DFT results

[r2SCAN] (010) CsTl surface (Fddd), CsTl termination above Cs4Tl4, from the bulk band edges: valence band maximum below the vacuum level = 2.1 eV